Simulation summary

At the DFT-HSE06 level, tetragonal Pb₂Co₂Sr (I4/mmm, #139) (keeping the SrCo₂Sn₂ lattice) shows a softest optical mode frequency at q = 0 (negative if unstable) of 71.66 cm-1.

In the lab, CaGeO3 (perovskite, Pnma) shows a static permittivity of 25 (approximate, decompressed high-pressure phase, infrared reflectivity). At the r²SCAN+D3(BJ) level, calcium metagermanate perovskite (Pnma, #62) (-2.25% (100) biaxial strain) shows a static dielectric constant ε_0 of 15.1.

At the DFT-PBEsol level, triclinic ZnMg₃Cd₂Se₆ (P1, #1) shows a softest optical mode frequency at q = 0 (negative if unstable) of 40.84 cm-1, a direction-averaged optical dielectric constant of 5.953 and a static refractive index n(0) averaged over directions of 2.440.

At the GW (G0W0@r²SCAN) level, BeZn2CdS4 (P-42m) shows a theoretical energy gap of 3.59 eV.

At the DFT-HSE06 level, Rb4RuO4 (C2/m) (remark: doubtful) shows a reciprocal of the direction-averaged inverse hole effective mass of 5.354 m₀.

At the DFT-PBEsol level, trigonal MgCd₅S₅Se (P3m1, #156) shows a formation energy from the elements of -0.74 eV/atom.

At the PET-OMat-S (machine-learned potential) level, tetragonal SnZrO₄ (I4̄m2, #119) (+0.8% (001) biaxial strain) shows a cell volume per atom of 14.6 Å³ per atom.

According to PET-OMat-S+D3(BJ) (machine-learned potential), orthorhombic germanium ditelluride (Fdd2, #43) (remark: without LO-TO splitting) has an ω_max(Γ) of 248 cm-1.

According to DFT (LDA), rhombohedral cesium hexafluoroaurate (R3̄, #148) (-2% (101̄0) biaxial strain) has a theoretical direct band gap of 2.295 eV.

At the DFT-PBEsol level, rhombohedral Pb₂HgZnO₆ (R3, #146) (remark: without LO-TO splitting) shows an ω_max(Γ) of 549 cm-1.

According to r²SCAN-L, BaAg2InSn (Imm2) has a DOS near E_F (about ±0.2 eV) of 0.455 states/eV per atom.

At the DFT-HSE06 level, tetragonal GaNb₂PbSb₂ (P4̄m2, #115) shows a formation energy from the elements of -0.19 eV/atom.

At the DFT-r2SCAN level, TiAu4Al (Cmmm) shows a calculated density of 14.42 g/cm³, a mean nearest-neighbour distance of 2.773 angstrom, an a of 4.810 angstrom, a b lattice parameter of 8.584 angstrom, a cell parameter along the c axis of 4.811 angstrom and an average of the 14 shortest interatomic distances from the Au site of 2.983 angstrom.

According to rVV10, Al2IClBr4 (P1) (remark: doubtful: it relaxed to a cell whose proportions differ from the given one's by over 8%) has a softest optical mode frequency at q = 0 (negative if unstable) of 59.84 cm-1.

At the DFT-PBEsol level, orthorhombic Al₃N₂P (Imm2, #44) (-1.6% (001) biaxial strain) shows a cell volume per atom of 12.9 Å³ per atom.

At the MACE-MPA-0 (machine-learned potential) level, rhombohedral BiFeLa₃ (R3m, #160) ((0001) plane strained biaxially by +2%, remaining dimensions unchanged) shows a softest optical mode frequency at q = 0 (negative if unstable) of 26.92 cm-1.